{"compound": "K2TaNbO6", "space_group": "R3m", "system": "Zr substituting for Nb, 1 in 4", "method": "PBE", "remark": "doubtful", "total magnetization of the cell [μB]": 0.317, "maximum atom-resolved spin moment [μB]": 0.026}